Au$_2$BrI in P4$_2$cm, #101, two-dimensional structure, 1L nanosheet / r2SCAN / CBM effective mass: 1.34 m_e
RhPCl$_2$ in P3m1, #156 / r2SCAN+rVV10 / CBM effective mass: 0.62 m_e